We ran HSE06 on indium substituting for cadmium in Sc2CdSe4 (space group Fd-3m) and found that its trap level E_t − E_v (+/0) is 1.34 eV and its trap depth E_c − E_t (+/0) is 0.01 eV.

We ran r2SCAN with HSE06 band edges on O vacancy in ZrGeO4 (space group I41/a) (remark: further charges may be stable) and found that its full width at half maximum of the emission band at room temperature for hole capture at charge +1 is 0.87 eV.

When the (010) surface of La(SO4)Cl (space group P21/c) (ending in O (out of SO2) over Cl, SO (out of SO2), O, O, La, La, O, O and SO2) is calculated with r2SCAN, the computed band gap energy at the crystal face is 3.99 eV.

When monoclinic CrKF3(021) (outermost layer 2 F, subsurface F, from the bulk band edges) is calculated with r2SCAN+U, the electron affinity χ is 2.23 eV.

When samarium substituting for calcium in Ca2BiO6As (space group Cmc21) is calculated with r2SCAN with HSE06 band edges, the unpaired electron count excluding 4f shells at charge +1 is 0.00, the unpaired electron count excluding 4f shells at charge 0 is 1 and the unpaired electron count excluding 4f shells at charge -1 is 0.00.

We ran HSE06 on Sc on Hf's site next to Y on Zr's site in HfZrO4 (space group Pc) (an ordered alloy) and found that its binding energy for Sc_Hf^{0} + Y_Zr^{0} ⇌ (Sc_Hf-Y_Zr)^{0} (> 0 is attractive) is 0.71 eV and its binding energy for Sc_Hf^{-} + Y_Zr^{-} ⇌ (Sc_Hf-Y_Zr)^{2-} (> 0 is attractive) is -0.12 eV.

When the phosphorus vacancy in AlAgP2S6 (space group Fdd2) is calculated with r2SCAN with HSE06 band edges, the trap level E_t − E_v (0/−) is 1.68 eV and the trap depth E_c − E_t (0/−) is 1.48 eV.

When Sc2Se3(131) (space group C2/c) (outermost layer Sc2Se3, subsurface Sc2Se3, from the bulk band edges) is calculated with r2SCAN, the electron affinity χ is 4.45 eV.

When the (100) surface of La6Mg5Ga (space group Cmmm) (ending in La6Mg5Ga over La6Mg5Ga) is calculated with r2SCAN, the shift of the outer Ga atoms toward the vacuum, relative to the slab midplane is -0.19 Å.

We ran r2SCAN on Zn3Yb2Ge3(001) (space group C2/m) (outermost layer Yb, subsurface Zn) and found that its shift of the outer Yb atoms toward the vacuum, relative to the slab midplane is -0.02 Å.

When a neutral O vacancy in fergusonite LaNbO4 (space group C2/c) (site 8f at 0.24 0.47 0.18, O-rich) is calculated with r2SCAN, the defect formation energy is 6.10 eV.

We ran r2SCAN on the (10-17) surface of YFe2O4 (space group R-3m) (ending in O over half a plane of Fe and O) and found that its shift of the outer O atoms toward the vacuum, relative to the slab midplane is -0.54 Å.